Simulation summary

Task: estimate the r²SCAN+rVV10 result for the removal of one surface atom as SiI4(g) on (010) surface of NiSi (indexed in Pnma with b as the shortest axis), initially clean, following adsorption of 10.6 iodine atoms per nm² (surface area of 1.13 nm² per cell) (remark: not checked against measurements; a rebuilt layer, which a real surface needn't reach; an upper bound; the starting surface has a lower form).
Answer: E_removal (easiest site found, any ligands from the surface) 1.41 eV

Q: What does rev-vdW-DF2 give for an ordered monolayer of the phosphonic acid C8H19O3P (R-PO(OH)2 → RPO3H* + ½ H2, R = octyl) on unmodified TiN (100) surface (coverage 3.74 molecules nm⁻², 1 per surface cell) (remark: this kind of calculation missed its lab check; such tilts were far too large)?
A: The polar angle of the tail axis measured from the substrate normal is 51 degrees.

Q: What does scalar-relativistic CCSD(T) give for an isolated pair of neutral Mg and Ge atoms (lowest electronic state found, head-on collision, by centre-of-mass energy) (remark: not checked against measurements)?
A: The distance of closest approach at 1000 eV is 0.4557 Å and the distance of closest approach at 3000 eV is 0.3018 Å.

Task: estimate the binary-encounter-Bethe (BEB) theory on Hartree-Fock orbitals with an ωB97M-V threshold result for gaseous IrH(CO)3 (name: tricarbonylhydridoiridium) (remark: not checked against measurements; Hartree-Fock's electronic state may differ from DFT's).
Answer: electron-impact total ionization cross section (TICS) at 70 eV 13.4 Å², electron-impact total ionization cross section (TICS) at 100 eV 13.6 Å², electron-impact total ionization cross section (TICS) at 200 eV 11.4 Å², electron-impact total ionization cross section (TICS) at 500 eV 7.06 Å² and electron-impact total ionization cross section (TICS) at 1000 eV 4.38 Å²